Calculated properties

HSE06 on r2SCAN geometries predicts that an O atom (bonded to 2 In, 1 Ga and 1 Zn; 2.96 Å from the defect) at an O vacancy (charge +2; the missing O was bonded to 3 In; nearest metals In at 2.1 Å, In at 2.2 Å, In at 2.2 Å, Zn at 3.0 Å and In at 3.2 Å) in amorphous InGaZnO4 (remark: such values missed their lab check; a learned potential made the glass) has a ¹⁷O C_Q of 2.34 MHz.